DFT results

DFT (r2SCAN) predicts that an ordered alloy with scandium at a site fraction x = 1/8 on the gallium sublattice of gallium(III) nitride (GaN) [P63mc] (wurtzite phase, neutral Ga7ScN8 cell with P3m1 symmetry, under uniaxial tensile stress in the [0001] direction) has a length of the most stretched Ga–N bond at 12.5% tensile strain of 2.252 Å, a length of the most stretched Ga–N bond at 12.9% tensile strain of 2.293 Å, a length of the most stretched Ga–N bond at 13.3% tensile strain of 2.323 Å and a length of the most stretched Ga–N bond at 15% tensile strain of 2.436 Å.